DFT results

Calculations on C6H3Br3 in C2/c with HSE06+D3 yield a calculated energy band gap of 4.36 eV. With MACE-MPA-0 (machine-learned potential), we obtain for CsMoBr6 in R-3m an elastic modulus C44 of 2.47 GPa, a Poisson's ratio (Voigt–Reuss–Hill average) of 0.386, a longitudinal acoustic velocity (polycrystalline average) of 1.697 km s⁻¹, a transverse wave speed c_T in a polycrystalline solid of 0.732 km s⁻¹ and a Debye temperature Θ_D from the average sound velocity of 73.10 K. Calculations on Sr4AuZn3 in Pmm2 with r²SCAN yield an incompressibility of 29 GPa. Calculations on C18H12N4 in P-1 with MVS (remark: doubtful) yield a direction-averaged hole mass m_h (harmonic mean) of 0.967 mₑ.